DFT results

## CaCoPdSi2 (space group No. 119)
r2SCAN meta-GGA results
elastic constant C11: 193 GPa
elastic constant C12: 53.1 GPa
elastic constant C13: 76.0 GPa
elastic constant C33: 192 GPa
elastic constant C44: 73.2 GPa
elastic constant C66: 66.3 GPa

## V5Ru6Si (space group P2/m)
r2SCAN meta-GGA results
elastic constant C44: 119 GPa
elastic constant C55: 92.3 GPa
elastic constant C66: 110 GPa
elastic constant C15: -29.1 GPa
elastic constant C25: 44.1 GPa
elastic constant C35: -17.7 GPa

## La4N2TeSe2 (space group C2/m)
r2SCAN+rVV10 results
elastic constant C11: 96.0 GPa
elastic constant C12: 40.3 GPa
elastic constant C13: 34.0 GPa
elastic constant C22: 112 GPa
elastic constant C23: 17.2 GPa
elastic constant C33: 45.8 GPa

## Hf3ZnN (space group Cmcm)
r2SCAN meta-GGA results
elastic constant C11: 311 GPa
elastic constant C12: 116 GPa
elastic constant C13: 90.0 GPa
elastic constant C22: 250 GPa
elastic constant C23: 92.5 GPa
elastic constant C33: 307 GPa